Simulation summary

formula	space group	case	functional	remark	result	measured
TaNb$_2$Mo$_7$W	#8	-	MACE-MPA-0 (machine-learned potential)	-	E$_f$ -0.09 eV atom⁻¹	-
Zr3TiS8	-	sheet	DFT-HSE06	-	calculated width of the largest electronic gap close to E$_F$ 1.600 eV; calculated energy separation between the highest filled and lowest empty states 1.600 eV	-
Mg2GeSe4	I-42m	neutral Se-on-Ge antisite, 35-atom cell	DFT-r2SCAN	-	avg. 1NN radial relaxation around the defect (+ outward, − inward) 0.172 Å; largest displacement magnitude among host-lattice atoms 0.192 Å	-
NbPdGa	I4mm	-	DFT-r2SCAN	-	unit cell dimension a 2.907 Å; c-axis length 11.01 Å; volumetric mass density 9.607 g/cm^3; mean NN distance 2.669 Å; shortest interatomic distance d$_{min}$ 2.612 Å	-
ScHfZn$_2$	#225	-	DFT-r2SCAN	-	mean atomic volume 18.0 A^3/atom	-
InGa3Te3S	P3m1	neutral In-on-S antisite, 32-atom cell	r²SCAN+D3(BJ)	doubtful: the moment doesn't fit the electron count, so bands are partly filled on this k-mesh	total spin magnetic moment of the cell 0.778 μ_B; highest spin magnetic moment among all atomic sites 0.130 μ_B	-
HfNb$_2$C$_3$ (10$\bar{1}$0)	#164	film thickness 11.0 Å	DFT (LDA)	-	E$_{vac}$ − E$_F$ 4.46 eV	-
AuCu2Sn3	P-3m1	-	DFT-HSE06	-	calculated energy gap 0.00 eV	-
Ba$_4$AgAuO$_6$	#63	point defect P$_\text{O}$ (site 3 of 3), 1 out of 12	DFT-PBEsol	-	energy of substitution 4.28 eV	-
TiAu	-	(100)-cut slab, thickness ≈ 14 Å, Pt substituted for the outermost Au	DFT-r2SCAN	doubtful	total magnetic moment per atom 0.53 μB/atom	-
MgSc2SnO6	P-3m1	-	DFT-PBEsol	-	arithmetic mean of the Voigt and Reuss shear moduli 45.98 GPa; Young's modulus E in the Hill approximation 122.7 GPa; c$_{11}$ 225.7 GPa; c$_{12}$ 125.5 GPa; c$_{13}$ 90.05 GPa	-
W3Mo2S7Se3	Cm	-	HSE06+D3(BJ)	-	calculated width of the largest electronic gap close to E$_F$ 1.473 eV; calculated energy separation between the highest filled and lowest empty states 1.473 eV	-
Ba$_4$SnPbBi$_5$	#6	-	DFT (LDA)	-	density of electronic states g(E) within roughly 0.4 eV on either side of the Fermi level 0.469 states/eV per atom; Ba$_4$Sn$_2$Bi$_5$–Ba$_4$Pb$_2$Bi$_5$ mixing energy (P2/m endmembers as reference) 0.753 meV atom⁻¹	-
InSbTe$_3$	#62	free-standing 2D crystal, 3-layer	HISS	-	electron effective mass m* 0.34 mₑ	-
GdAuCu$_4$	#216	point defect V$_\text{Au}^{0}$, periodic cell with 24 atoms	HLE17	-	density of electronic states g(E) within roughly 0.4 eV on either side of the Fermi level 1.292 states/eV per atom; spin polarization around the Fermi energy -68.17 %; total spin magnetic moment of the cell 28.45 μ_B; highest spin magnetic moment among all atomic sites 6.567 μ_B	-
In$_2$Sn$_5$ (1 0 0)	#71	film thickness 5.0 Å	GAM	-	E$_{vac}$ − E$_F$ 3.83 eV	-
Hf$_2$SnS$_5$Se	#8	free-standing 2D crystal, layer count 1	r²SCAN+D3(BJ)	-	energy of cleavage 0.30 J m-2	-
CsSrCl$_3$ (1 0 0)	#127	film thickness 15.5 Å	DFT-HSE06	-	calculated minimum direct energy gap 5.978 eV	-
GeSi15	R3	neutral Si vacancy (site 1 of 7), 32-atom cell	DFT-HSE06	-	density of electronic states g(E) within roughly 0.4 eV on either side of the Fermi level 0.142 states/eV per atom	-
SrPtIn	-	(001)-cut slab, thickness t ≈ 14 Å (ordered-cell indices), Ni substitution at the outermost Pt sites	DFT-r2SCAN	-	E$_{vac}$ − E$_F$ 3.36 eV	-
Y2FeGa6	Fm-3m	(111) surface, 4.9 Å film	DFT-r2SCAN	-	E$_{vac}$ − E$_F$ 4.04 eV	-
MgCu$_2$SiSTe$_3$	#8	-	DFT (LDA)	-	mean atomic volume 24.1 A^3/atom	-
LaPO4	P6222	Si substituting for P, 1 in 6	DD-r²SCANH	-	calculated width of the largest electronic gap close to E$_F$ 6.221 eV; calculated energy separation between the highest filled and lowest empty states 2.442 eV; total spin magnetic moment of the cell 1 μ_B; highest spin magnetic moment among all atomic sites 0.239 μ_B	undoped LaPO4 (P21/c): band gap = 8.7 eV
Ba2TaRuO6	P4/mmm	P substituting for O (next to 2 Ta), 1 in 24	DFT-r2SCAN	-	unit cell dimension a 5.743 Å; c-axis length 4.192 Å; mean dopant–neighbour distance over the 2 closest atoms 2.283 Å; volumetric strain based on volume per atom 3.186 %	-
Sc$_3$Ni$_2$Ga (1 0 1)	#123	film thickness 12.0 Å	r²SCAN+rVV10	-	calculated energy gap 0.00 eV	-
VCr$_2$Mn$_3$	#123	point defect Mn$_\text{V}^{0}$, 24-atom supercell, elemental reference states	DFT-r2SCAN	doubtful: the cells may be in different spin or electronic states, so their differences needn't come from the stated change	defect formation energy -2.23 eV	-
Pt$_4$Pd$_3$ (1 0 0)	#71	film thickness 6.9 Å	BEEF-vdW	doubtful: it includes the strain energy of another functional's geometry	surface formation energy 1.74 J m-2	-
RbK2Bi	P-6m2, #187	Ba_K (next to 3 Bi and 6 K), 1 in 12	AM05	doubtful	energy of substitution -0.25 eV	-
Cu$_4$Zn$_2$Sn$_2$TeS$_5$Se$_2$	#1	distant dopant pair	DFT-HSE06	-	calculated width of the largest electronic gap close to E$_F$ 1.174 eV; calculated energy separation between the highest filled and lowest empty states 1.174 eV; pair interaction energy E$_{int}$ (negative values indicate attraction) -0.115 eV	-
LaY$_2$Ga$_6$	#166	-	SevenNet-0 (machine-learned potential)	-	mean atomic volume 22.2 A^3/atom	-
Ta$_4$C$_2$SbAs (11$\bar{2}$0)	#187	film thickness 8.3 Å	DFT-HSE06	-	calculated energy gap 0.00 eV	-
CaMg$_5$Pt$_6$ (0 1 0)	#65	film thickness 12.7 Å	DFT-r2SCAN	doubtful	density of electronic states g(E) within roughly 0.2 eV on either side of the Fermi level 0.308 states/eV per atom	-